Computed values

| crystal | system | method | remark | energy change on reactive adsorption of the gas-phase molecule (negative if exothermic) [eV] |
|---|---|---|---|---|
| atomic Cl adsorbed on α-cristobalite SiO2(101) with 2.4 OSiMe3 and 2.4 OH per nm² | coverage 0.61 per nm², reacted: on 1 Si, CH3 came loose from the slab, and in the surface 1 Si-C bond opened | r²SCAN+rVV10 | not checked against measurements; one of several forms of this termination; other products may be lower | -1.46 |
| Ta(NMe2)5 adsorbed on Si(100)-(2×1), with one F on each dimer atom | coverage 0.85 per nm², reacted: split into TaC8H24N4F (with F from the surface, unbound) and C2H6N (on Si), 1 Ta-N bond opened | HSE06-D3//r²SCAN+rVV10 | not checked against measurements; other products may be lower | -1.59 |